Formula, System, Functional, Remark, Result
bare copper(111), "reaction [C2H3O2]* + AlMe3 → Me* + [C2H3O2]AlMe2* (AlMe3 = trimethylaluminium) at a full inhibitor layer of acetic acid (bound by AcOH → C2H3O2* + ½ H2; 6.7 per nm²), less one molecule per cell,, 1.48 nm² periodic slab model", r2SCAN+rVV10, -, transition-state Al–O distance (reacting atoms) 2.59 Å; transition-state Al–C distance (reacting atoms) 2.50 Å; transition-state C–Cu distance (reacting atoms) 2.03 Å
amorphous Al2O3 with 7.2 OH/nm², "reaction [C5H7O2]* + AlMe2(OiPr) → Me* + [C5H7O2]AlMe(OiPr)* (AlMe2(OiPr) = isopropoxodimethylaluminium) at a full inhibitor layer of acetylacetone (enol) (bound by Hacac + OH* → C5H7O2* + H2O; 3.6 per nm²), less one molecule per cell,, 1.11 nm² periodic slab model", r2SCAN+rVV10, one patch of a glass that a learned potential made; the slab has a lower form, shorter forming-or-breaking Al-O distance at the TS 1.85 Å; longer reacting Al-O distance at the transition state 2.74 Å; shorter forming-or-breaking C-Al distance at the TS 2.04 Å; longer reacting C-Al distance at the transition state 2.64 Å